First-principles data

| Compound | Space group | System | Method | Result |
|---|---|---|---|---|
| Ca3YNP2 | No. 71 | - | r²SCAN | volume 22.3 Å³ per atom |
| IrCu4Al7 | Cmm2 | at 16 GPa | r²SCAN | calculated bandgap 0.00 eV |
| LaGaAsBi | No. 20 | in the unit cell of LaGaSbBi | r²SCAN | mean nearest-neighbour (NN) spacing 2.948 angstrom; average As-site bond length (2 nearest neighbors) 2.663 angstrom |
| C30H10F6N2O4S2 | No. 14 | - | HSE06+D3(BJ) | wavenumber of the lowest-lying optical phonon at the Brillouin zone centre (negative if imaginary) 25.09 cm-1 |